Calculated properties

vacuum-separated HfO₂ (112) slab containing 8 cation planes and constructed from the tetragonal structure (space group P42/nmc), indexed on a 3.6 × 3.6 × 5.2 Å cell, with 3 × (O added as a peroxide) on each face per 36 Å² cell by r2SCAN+rVV10 (remark: not checked against measurements; it may have no barrier to the lower form; only metastable) → ⟨d_bond⟩ in cation layer 1 from the surface (both faces averaged) 2.133 Å, ⟨d_bond⟩ in cation layer 2 from the surface (both faces averaged) 2.115 Å, ⟨d_bond⟩ in cation layer 3 from the surface (both faces averaged) 2.171 Å, ⟨d_bond⟩ in cation layer 4 from the surface (both faces averaged) 2.129 Å